Computed values

gas-phase ion-pair formation e⁻ + ZnCl(hfac) → ZnCl⁺ + hfac⁻ + e⁻, hfac: hexafluoroacetylacetonato by r²SCAN-D4//ωB97X-D3(BJ) (remark: not checked against measurements) -> thermochemical threshold energy at 0 K 9.31 eV
the reaction CHCO* → CH* + CO* on Ru(10-11) by r²SCAN+rVV10//rev-vdW-DF2 (remark: the same calculation in rev-vdW-DF2 missed its lab check) -> activation barrier from the adsorbed reactant 0.53 eV
one hafnium atom incorporated in MnP-type RhSi at the rhodium lattice site 3.3 Å below the (011) surface terminated by silicon, axes b < a < c by rev-vdW-DF2 -> height of Hf above the clean surface's top atoms -3.07 Å, displacement of Hf from the lattice site 0.30 Å, distance from Hf to the nearest Si 2.65 Å, distance from Hf to the nearest Rh 2.69 Å, Bader charge of Hf 1.48 e, largest displacement of a host atom 0.40 Å
gaseous MoCl2(NH2)3 by ωB97M-V//PBE0-D3(BJ) -> ground-state spin multiplicity 2
polar orthorhombic (Pca21) Hf0.5Zr0.5O2 with Si on 6.25% of the cation sites, clamped to the polar phase's (001) plane at +2% biaxial strain, in its own lowest orientation, one quasi-random Hf15Zr15Si2O64 cell by DFT (PBEsol) (remark: not checked against measurements) -> shortest edge of the pseudocubic cell 4.967 Å, middle edge of the pseudocubic cell 5.118 Å, longest edge of the pseudocubic cell 5.388 Å
reaction Mo((CH3)3CN)2(N(CH3)2)2* + O* → Mo(CH3C(CH2)(CH3)N)((CH3)3CN)(N(CH3)2)2* + OH* on Mo(110) precovered with 4.6 O per nm², 1.75 nm² cell by rev-vdW-DF2 (remark: this method missed its lab check on clean surfaces' barriers) -> activation barrier from the separately adsorbed reactants 1.91 eV
a-SiO2 with a surface OH coverage of 4.1 per nm², reaction [C4H9O3P]H* + Hf(NMe2)4 → [C4H9O3P]Hf(NMe2)3* + HNMe2 (Hf(NMe2)4 = tetrakis(dimethylamido)hafnium) at a full inhibitor layer of butylphosphonic acid (bound by BuPO3H2 + OH* → PC4H10O3* + H2O; 3.4 per nm²), less one molecule per cell,, 1.45 nm² cell, gas at 10 Pa by transition-state theory on HSE06-D3(BJ)//r²SCAN+rVV10 (remark: not checked against measurements; a chelated product may be lower; an upper limit; one patch of a glass that a learned potential made; the slab has a lower form; with estimated vibrations) -> Arrhenius activation energy of desorption of the gaseous product (250 °C) 0.72 eV, log10 of the rate constant of desorption of the gaseous product in s⁻¹ (250 °C) 9.9
hydrolytic Si–N scission by the acid H3O⁺(aq) in a Si(NH2)(OH)2-N(SiH3)2 cluster representing silicon nitride, 3 further explicit waters, etchant at 1 mol/L, associative path by LC-ωPBE-D3(BJ)/SMD//B3LYP-D4 (remark: this method missed its lab check; the change with temperature is unreliable; ωB97M-V's Si-N barriers are far below those from measured etch rates) -> log10 of the Eyring rate per bond in s⁻¹ (80 °C, 1 mol/L of etchant) 7.0, log10 of the Eyring rate per bond in s⁻¹ (160 °C, 1 mol/L of etchant) 5.8
gas-phase dissociative ionization e⁻ + Hf(NMe2)2(NEtMe) → Hf(NMe2)(NEtMe)⁺ (rearranged) + NMe2 + 2 e⁻ by r²SCAN-D4//ωB97X-D3(BJ) (remark: not checked against measurements) -> thermochemical threshold energy at 0 K 9.12 eV
antipolar o-Hf0.5Zr0.5O2 (Pbca) with 6.25% Cd cation substitution compensated by 3.12% vacancies on the O sublattice, stress-free, one quasi-random Hf15Zr15Cd2O62 cell by r²SCAN+rVV10 -> mean Bader charge of Cd 1.32 e, mean Bader charge of Hf 2.72 e, mean Bader charge of Zr 2.69 e, mean Bader charge of O -1.35 e
Br2 adsorbed on bare α-Al2O3(0001), coverage 0.73 per nm², intact by ωB97M-V//r²SCAN+rVV10 (remark: not checked against measurements) -> adsorption energy (negative if bound) -0.48 eV
monoclinic hafnia (P2_1/c), Li atom occupying a Hf lattice site, net spin 0 μB at charge -1 and 1 μB at charge -2, in a metastable form at charge -2 by DD-r²SCAN (remark: one charge is never the lowest (negative U); such values missed their lab check) -> relaxation energy (charge -2, from the geometry of charge -1) 4.28 eV
amorphous oxide with a metal composition of In:Ga:Zn = 5:1:6, In atom (bonded to 5 O; 2.60 Å from the defect) at interstitial H (charge -1; as a hydroxyl; nearest metals In at 2.6 Å, Zn at 2.6 Å, In at 2.7 Å, Zn at 2.7 Å and In at 2.8 Å) by LAK on r²SCAN geometries (remark: such values missed their lab check, which had only other elements; a learned potential made the glass; the structure isn't a minimum in HSE06; it may ionize in a larger cell; metals trap two of the electrons, and in HSE06 such forms are almost never as stable as charge +1; the sign means little, as η is near 1) -> quadrupole coupling C_Q of ¹¹⁵In 277 MHz
Al/Ir-terminated IrAl(110) surface with adsorbed Al(N(CH3)2)2F by rev-vdW-DF2 (remark: this method missed its lab check on binding energies) -> harmonic free energy of adsorption at 10 Pa (200 °C) -1.39 eV, harmonic free energy of adsorption at 10 Pa (300 °C) -1.07 eV, harmonic free energy of adsorption at 10 Pa (400 °C) -0.76 eV
organosilicate glass (SiCOH) with one methyl group to three Si (modelled as Si30C10O55H30), one HCl molecule, at one cell's lowest site, centred 2.44 Å from the nearest atom of the undisturbed glass, closest contact H to O 1.92 Å, at rest by r²SCAN+rVV10 (remark: the glass is a bond-switching model) -> Bader charge of the molecule -0.01 e, bond length in the molecule 1.299 Å, largest displacement of an atom of the glass 0.42 Å, strain energy of the glass 0.04 eV
gas-phase dissociation Fe(acac)⁻ → Fe + acac⁻, acac: acetylacetonato by ωB97M-V//ωB97X-D3(BJ) (remark: not checked against measurements) -> dissociation energy at 0 K 1.15 eV